Computed values

Compound & Symmetry & System & Functional & Remark & Result \\
\hline
Sn$_{2}$GeTe$_{4}$ & P$\bar{1}$ & Sb atom occupying a Sn lattice site, 1/10 substitution & DFT (LDA) & doubtful: it includes the strain energy of another functional's geometry & substitution energy 0.27 eV \\
As$_{3}$Se$_{4}$ & R$\bar{3}$m & 2D slab, thickness 1 layer & vdW-DF3-opt1 & - & density of states within about 0.2 eV of the Fermi level 0.401 states/eV per atom \\
SrCa$_{4}$Ag$_{2}$(100) slab & P2$_{1}$/m & 7.7 Å slab & DFT (r2SCAN) & - & work function 3.00 eV \\
Mg3GeSi4N8 & C2 & neutral Mg vacancy (site 2 of 2), 32-atom cell, from the pure elements & DFT (PBEsol) & - & defect formation energy 2.11 eV \\
TiW$_{5}$AlCu & Pmm2 & - & hybrid DFT (HSE06) & - & density of states within about 0.4 eV of the Fermi level 0.660 states/eV per atom; energy of mixing from TiW5Al2 and TiW5Cu2 in the P-4m2 structure 19.34 meV/atom \\
Hf$_{2}$TaGe$_{2}$ & P4/mbm & neutral missing Ge atom, 30-site supercell & DFT (r2SCAN) & - & density of states within about 0.4 eV of the Fermi level 0.508 states/eV per atom \\
BaCaAu2 & Fm-3m & (110) surface, 5.3 Å film & hybrid DFT (HSE06) & doubtful & work function 2.11 eV \\
BaZn$_{3}$Ga$_{4}$ & P4/mmm & - & DFT (LDA) & doubtful & density of states within about 0.4 eV of the Fermi level 0.385 states/eV per atom \\